Computed values

According to r2SCAN meta-GGA, the Dy2O2S(0001) surface [P63/mmc, #194] has a surface energy of 1.09 J/m2.
At the r2SCAN meta-GGA level, the (211) surface of Mo2GaB2 [P4/mbm] shows a surface energy of 2.27 J/m2.
According to r2SCAN+rVV10, the (01-12) surface of BaMg2N2 [P-3m1] has a surface energy of 0.83 J/m2.
According to r2SCAN meta-GGA, the TaW2Mo2(110) surface [I4/mmm, #139] has a surface energy of 3.24 J/m2.
According to r2SCAN meta-GGA, the Zr2Si(103) surface [I4/mcm, #140] has a surface energy of 2.25 J/m2.
At the r2SCAN meta-GGA level, the BaPt2Au3(30-31) surface [P6/mmm, #191] shows a surface energy of 1.03 J/m2.
According to r2SCAN+rVV10, the Si2S3Cl2(001) surface [C2/m, #12] has a surface energy of 0.06 J/m2.
According to r2SCAN+rVV10, the (10-10) surface of ThO(CO3) [P-62c] has a surface energy of 1.16 J/m2.
According to r2SCAN meta-GGA, the Li6Cu4Zn4BeSi5S20(101) surface [I-4, #82] has a surface energy of 0.71 J/m2.
According to r2SCAN meta-GGA, the Zn2Pt3O8(111) surface [P4332, #212] (remark: may be polar) has a surface energy of 0.95 J/m2.
At the optB86b-vdW level, the LiNb2S4(0001) surface [R-3m, #166] shows a surface energy of 0.22 J/m2.
According to r2SCAN+rVV10, the CsCuPd3Se4(11-22) surface [P3m1, #156] (remark: may be polar) has a surface energy of 0.58 J/m2.
According to DFT-LDA, the MoCrB2(112) surface [I41md, #109] (spin-unpolarized) has a surface energy of 3.22 J/m2.
According to r2SCAN meta-GGA, the Ti2FeCo3Si2(110) surface [Pn-3m, #224] has a surface energy of 2.40 J/m2.
At the r2SCAN meta-GGA level, the SrCu9Si4(301) surface [I4/mcm, #140] shows a surface energy of 1.55 J/m2.
At the r2SCAN+rVV10 level, the MoSeS(01-15) surface [P3m1, #156] (remark: may be polar) shows a surface energy of 1.13 J/m2.
According to r2SCAN+rVV10, the (711) surface of HgSn4Se4 [C2/m] (remark: perhaps lowered by a distortion) has a surface energy of 0.29 J/m2.
At the r2SCAN meta-GGA level, the BaMgO2(11-22) surface [P3121, #152] shows a surface energy of 1.07 J/m2.
At the r2SCAN meta-GGA level, the Al35VN36(10-10) surface [P3m1, #156] shows a surface energy of 2.32 J/m2.
At the r2SCAN meta-GGA level, the Ta4RePt2(10-1) surface [P21/m, #11] shows a surface energy of 2.46 J/m2.
According to r2SCAN meta-GGA, the PdIr2O6(110) surface [P42/mnm, #136] has a surface energy of 1.36 J/m2.
According to r2SCAN meta-GGA, the chalcopyrite ZnSnN2(211) surface (remark: may be polar) has a surface energy of 1.86 J/m2.
According to r2SCAN meta-GGA, the ordered Ga0.2Al0.8N(530) surface [Cmc21, #36] has a surface energy of 2.40 J/m2.
At the r2SCAN+U level, the (001) face of TiVO4(OH) [P21/c, #14] shows a surface energy of 0.65 J/m2.